Ba3HfO5 [I4/mcm]; PBEsol0; calculated minimum direct band gap 4.867 eV
PbSi2C3 [P3m1, trigonal], at 3 GPa; GW (G₀W₀@PBE); calculated minimum direct band gap 2.117 eV
Ge2Ga2O5 [P-3m1]; PBE0; calculated minimum direct band gap 2.246 eV
PbTiO3 [Pm-3m], on the lattice of PbZrO3; PBEsol+U; calculated minimum direct band gap 2.036 eV
Ge2SiN4 [P21/m, monoclinic]; PBEsol; calculated minimum direct band gap 2.935 eV
hexagonal Ge2Sb2Te5, +1% uniaxial strain along [1-100], other dimensions held; PBE0@PBE; calculated minimum direct band gap 1.040 eV [lab value: unstrained Ge2Sb2Te5 (hexagonal, P-3m1): optical gap = 0.5 eV]
RbTlBi2O4 [C2, monoclinic], +2% uniaxial strain along [100]; HSE06@PBE; calculated minimum direct band gap 3.182 eV
LiI [Fm-3m, cubic], at 2 GPa; PBE; calculated minimum direct band gap 4.604 eV [lab value: LiI (NaCl structure, Fm-3m) at ambient pressure: band gap = 6.1 eV]
Ca3PbSe4 [Pmmm, orthorhombic]; PBEsol; calculated minimum direct band gap 1.936 eV
ZrSnSe4 [P-3m1, trigonal]; PBE0@PBE; calculated minimum direct band gap 2.241 eV
AsGaS2Te [Imm2, orthorhombic], on the lattice of SbGaS2Te; r2SCAN (remark: doubtful: the gap is so narrow that the bands may be crossed or inverted); calculated minimum direct band gap 0.139 eV
Ga2AlSbAs2 [Imm2, orthorhombic]; HSE06@PBE; calculated minimum direct band gap 0.914 eV